Computed values

ferroelectric orthorhombic O2Zr by PET-OMat-S (machine-learned potential) => energy relative to the P21/c structure 24.18 meV/atom